Simulation summary

Within MS0, a neutral vacant As site in ZrNbCAs (space group P-3m1) (32-atom cell) is found to have a density of states N(E) averaged over approximately EF ± 0.4 eV of 0.298 states/eV per atom.

Within HSE12s, a substitutional Hf impurity at the Ta site (site 1 of 2) in Ta4SnC2As (space group P-6m2) (1 in 16) is found to have a density of states N(E) averaged over approximately EF ± 0.4 eV of 0.338 states/eV per atom.

A neutral vacant Zn site in Sc5Pd4Zn (space group P4/mmm) (40-atom cell) was studied in r2SCAN meta-GGA, where its density of states N(E) averaged over approximately EF ± 0.4 eV equals 0.681 states/eV per atom.

A substitutional S impurity at the N site (next to 3 Mo and 3 V) in TiVMo2N4 (space group P-6m2) (1 in 16) was studied in r²SCAN+SOC, where its density of states N(E) averaged over approximately EF ± 0.4 eV equals 0.395 states/eV per atom.

Within WC, LiY (space group Cmmm) is found to have a density of states N(E) averaged over approximately EF ± 0.4 eV of 1.237 states/eV per atom.

Within r²SCAN+rVV10, a neutral vacant Ga site in Sc4NiCu2Ga (space group R-3m) (32-atom cell) is found to have a density of states N(E) averaged over approximately EF ± 0.4 eV of 0.652 states/eV per atom.

A substitutional W impurity at the Ru site in WC-type RuB (1 in 18) was studied in HSE06 hybrid DFT, where its density of states N(E) averaged over approximately EF ± 0.4 eV equals 0.213 states/eV per atom.

A neutral vacant Mo site in Zr2MoSi2 (space group P4/mbm) (30-atom cell) was studied in TPSS, where its density of states N(E) averaged over approximately EF ± 0.4 eV equals 0.431 states/eV per atom.

Within HSE06 hybrid DFT, a substitutional Sn impurity at the vanadium site (12-fold site) in V3B2 (space group P4/mbm) (1 in 18) is found to have a density of states N(E) averaged over approximately EF ± 0.4 eV of 0.269 states/eV per atom.

Within r²SCAN+SOC, a substitutional Ga impurity at the Mo site in Cr3Si-type Mo3Sn (1 in 24) is found to have a density of states N(E) averaged over approximately EF ± 0.4 eV of 0.563 states/eV per atom.

A substitutional Cr impurity at the Mo site in gamma-MoC (1 in 18) was studied in HSE06 hybrid DFT, where its density of states N(E) averaged over approximately EF ± 0.4 eV equals 0.176 states/eV per atom.

A substitutional Al impurity at the Sb site in Sc10Sn3Sb3 (space group P31m) (1 in 9) was studied in rev-vdW-DF2, where its density of states N(E) averaged over approximately EF ± 0.4 eV equals 0.841 states/eV per atom.